Computed values

According to PBEsol (partly with r2SCAN force constants) + T-matrix and Boltzmann transport, a substitutional W atom (W_C) in diamond (C) (net charge -1, 1 unpaired e⁻, 1E20 defects/cc, free-carrier scattering omitted) (remark: the same calculation in r2SCAN missed its lab check on dopants that give free carriers; leaves out scattering by the defect's spin or reorientation; rough, as its electronic state depends on the k-points; rough, as its distortion may be an artifact of one k-point; the force constants are rough; sensitive to a small gap between the defect's levels) has a mean phonon-defect scattering rate from the mass change alone (4 THz) of 30 ns⁻¹, a mean phonon-defect scattering rate from the mass change alone (6 THz) of 1500 ns⁻¹, a mean phonon-defect scattering rate from the mass change alone (8 THz) of 210 ns⁻¹, a mean phonon-defect scattering rate from the mass change alone (12 THz) of 71 ns⁻¹, a mean phonon-defect scattering rate from the mass change alone (16 THz) of 54 ns⁻¹ and a mean phonon-defect scattering rate from the mass change alone (24 THz) of 80 ns⁻¹.